{"compound": "ZnSnF₆ (zinc hexafluorostannate)", "space_group": "R3̄, rhombohedral", "method": "r2SCAN meta-GGA", "bulk modulus B0 [GPa]": 26}